{"compound": "tetragonal BeCu2Cl4", "space_group": "I-42m", "method": "hybrid DFT (HSE06)", "minimum optical phonon frequency ω_min at the Γ point (imaginary modes negative) [cm-1]": 58.80}